{"compound": "amorphous InGaZnO_x (In/Ga/Zn molar ratio 4/1/1)", "system": "In atom (with a share of the trapped electrons; neighbours O at 2.16, 2.18, 2.30 and 2.50 Å; nearest metal Ga at 2.78 Å; 3.07 Å from the defect) at an O vacancy holding one H (charge -1; as H on metal; the missing O was bonded to 3 In; nearest metals In at 2.0 Å, In at 2.1 Å, In at 2.3 Å, In at 3.1 Å and In at 3.3 Å)", "method": "r2SCAN", "remark": "such values missed their lab check, which had only other elements; a learned potential made the glass; metals trap two of the electrons, and in HSE06 such forms are almost never as stable as charge +1; includes a lasting rearrangement of the glass", "¹¹⁵In C_Q [MHz]": -283, "quadrupolar asymmetry parameter η_Q": 0.35}
{"compound": "amorphous In-Ga-Zn oxide (In:Ga:Zn = 1:4:1)", "system": "In atom (bonded to 6 O; 3.41 Å from the defect) at an O vacancy holding two H (charge +2; as one H on metal and a hydroxyl; the missing O was bonded to 2 Ga and 1 Zn; nearest metals Ga at 1.9 Å, Ga at 2.2 Å, Zn at 2.6 Å, Ga at 3.0 Å and Ga at 3.6 Å)", "method": "HSE06 on r2SCAN geometries", "remark": "such values missed their lab check, which had only other elements; a learned potential made the glass", "¹¹⁵In C_Q [MHz]": 214}
{"compound": "amorphous InGaZnO_x (In/Ga/Zn molar ratio 3/1/1)", "system": "In atom (neighbours O at 2.06, 2.13, 2.13, 2.14 and 2.23 Å; nearest metal In at 3.14 Å; 2.22 Å from the defect) at an O vacancy (charge +2; the missing O was bonded to 2 In and 1 Ga; nearest metals Ga at 2.1 Å, In at 2.2 Å, In at 2.3 Å, In at 3.1 Å and Zn at 3.4 Å)", "method": "r2SCAN", "remark": "such values missed their lab check, which had only other elements; a learned potential made the glass", "¹¹⁵In C_Q [MHz]": 296, "quadrupolar asymmetry parameter η_Q": 0.73}
{"compound": "In-Ga-O in the amorphous phase (In:Ga at. ratio 2:1)", "system": "In atom (bonded to 6 O at 2.06 to 2.37 Å) (the lower in coupling of 2 such), quenched sample no. 4, free of defects", "method": "LAK on r2SCAN geometries", "remark": "such values missed their lab check, which had only other elements; a learned potential made the glass", "¹¹⁵In C_Q [MHz]": -185}
{"compound": "In-Zn-O in the amorphous phase (In:Zn at. ratio 2:1)", "system": "In atom (bonded to 6 O; 2.75 Å from the defect) (the lower in coupling of 2 such) at interstitial H (charge -1; as a hydroxyl; nearest metals In at 2.4 Å, In at 2.7 Å, In at 2.7 Å, In at 2.8 Å and Zn at 2.8 Å)", "method": "LAK on r2SCAN geometries", "remark": "such values missed their lab check, which had only other elements; a learned potential made the glass; the structure isn't a minimum in HSE06; it may ionize in a larger cell; metals trap two of the electrons, and in HSE06 such forms are almost never as stable as charge +1", "¹¹⁵In C_Q [MHz]": -173}
{"compound": "In-Zn-O in the amorphous phase (In:Zn at. ratio 1:5)", "system": "In atom (bonded to 6 O at 2.12 to 2.44 Å), quenched sample no. 5, free of defects", "method": "LAK on r2SCAN geometries", "remark": "such values missed their lab check, which had only other elements; a learned potential made the glass", "¹¹⁵In C_Q [MHz]": -152}
{"compound": "In-Ga-O in the amorphous phase (In:Ga at. ratio 1:2)", "system": "In atom (bonded to 5 O at 2.11 to 2.18 Å), quenched sample no. 8, free of defects", "method": "r2SCAN with semicore states", "remark": "such values missed their lab check, which had only other elements; a learned potential made the glass", "¹¹⁵In C_Q [MHz]": 293}
{"compound": "amorphous InGaZnO_x (In/Ga/Zn molar ratio 2/3/1)", "system": "In atom (bonded to 6 O; 3.87 Å from the defect) at an O vacancy (charge +2; the missing O was bonded to 1 In and 2 Ga; nearest metals Ga at 1.9 Å, Ga at 2.3 Å, In at 2.5 Å, In at 3.0 Å and Ga at 3.2 Å)", "method": "HSE06 on r2SCAN geometries", "remark": "such values missed their lab check, which had only other elements; a learned potential made the glass", "¹¹⁵In C_Q [MHz]": 64}